Within r2SCAN, Ca2Co2I [P63/mmc] is found to have a modulus of rigidity (G) of 26 GPa and a tensile modulus of 66 GPa.
The (310) surface of Sr2Ag2Al [Immm] was studied in r2SCAN, where its surface energy γ equals 0.70 J/m².
InHf6N3 [P21/m] was studied in r2SCAN, where its formation energy from the elements equals -1.20 eV/atom.
Ni₈Si [I4/mmm] was studied in r2SCAN, where its formation energy from the elements equals -0.17 eV/atom.
Within r2SCAN+rVV10, without spin-orbit coupling, averaged at 300 K, over all directions, ordered SrZr₀.₇₅Ti₀.₂₅O₃ [P-1] is found to have an average effective mass of holes of 3.40 m_e.
Ba3As2P [P-62m] was studied in r2SCAN+rVV10, where its V/N equals 34.8 Å³/atom.
Within r2SCAN+rVV10, HgSc₃S(103) surface [Pnma] is found to have a work function Φ of 3.39 eV.
Within HSE06, ZnBa₃ON₂ [P4/mmm] is found to have a computed minimum direct band gap of 1.29 eV and a computed band gap with SOC of 1.20 eV.
wurtzite-stannite CdCu₂GeS₄ [Pmn2₁] (elements: Cu and Ge) was studied in r2SCAN, where its lowest E_f(Cu_Ge + Ge_Cu) equals 2.57 eV.
Within r2SCAN+rVV10, BaSrZnP2 [Cmc21] is found to have a magnetic moment per atom of 0.00 μB per atom.
Within r2SCAN+rVV10, Sc₅GeTe₄ [I4/m] is found to have a γ (most stable face and termination) of 0.59 J/m².
Within r2SCAN+rVV10, sulvanite-type TaCu₃Se₄ [P-43m] is found to have a formation energy from the elements of -0.57 eV/atom.
Within r2SCAN, Co₂NbY₂ [Immm] is found to have a mass per unit volume of 6.63 g/cc, an energy relative to competing phases of 64 meV atom⁻¹, a cohesive energy per atom of 4.86 eV/atom and a N(E_F) of 0.75 per eV per atom.
Within r2SCAN, the (110) surface of Ag2NiF4 [Pbam] is found to have a surface energy γ of 0.61 J/m².
Ga4V2O9 [P-3c1] was studied in HSE06, where its formation energy from the elements equals -2.19 eV/atom.
Within r2SCAN, Zr2Ta3Ge4 [Pnma] is found to have a bulk modulus of 174 GPa.